Calculated properties

Formula & Symmetry & Case & Method & Remark & Adsorption energy per H atom (against ½ H2, negative if bound, without zero-point energy) [eV] \\
\hline
Al & Fm-3m & free-standing 1.15 nm thick (111) film, 5 atomic layers, with 7.3 H atoms/nm² adsorbed in an ordered layer on the top face & r2SCAN & not checked against measurements; the adsorbed layer is unstable against desorbing as molecules & 0.23 \\
W & #229 & free-standing (110) slab, 0.67 nm thick,, slab of 3 atomic layers, ordered H adlayer (7 atoms/nm²) on the top surface & PBEsol on rescaled r2SCAN geometries & not checked against measurements & -0.95 \\
Rh & #225 & free-standing (110) slab, 0.67 nm thick,, slab of 5 atomic layers, ordered H adlayer (9.8 atoms/nm²) on the top surface & r2SCAN & not checked against measurements; magnetic here, unlike the bulk, perhaps spuriously & -0.43 \\
RuAl & Pm-3m & free-standing 1.9 nm thick (110) film, 9 atomic layers, with 7.9 H atoms/nm² adsorbed in an ordered layer on the top face & PBEsol on rescaled r2SCAN geometries & not checked against measurements & -0.92 \\
MoSi2 & I4/mmm & free-standing 0.78 nm thick (001) film, 6 atomic layers, both faces Si-terminated and cut 1.29 Å above the next Mo layer, with 9.7 H atoms/nm² adsorbed in an ordered layer on the top face & RPBE on rescaled r2SCAN geometries & not checked against measurements & -0.43 \\
Ni1 Si1 & #62 & free-standing (010) slab, 0.67 nm thick,, slab of 4 atomic layers, ordered H adlayer (3.5 atoms/nm²) on the top surface & r2SCAN & not checked against measurements & -0.51 \\
Ir & Fm-3m & free-standing 0.67 nm thick (111) film, 3 atomic layers, with 7.8 H atoms/nm² adsorbed in an ordered layer on the top face & RPBE on rescaled r2SCAN geometries & not checked against measurements & -0.36 \\
Mo1 P1 & #187 & free-standing (0001) slab, 1.75 nm thick,, 11 atomic layers thick, Mo-terminated top and bottom, top side covered with 5.5 ordered H adatoms per nm² & r2SCAN & not checked against measurements & -0.84 \\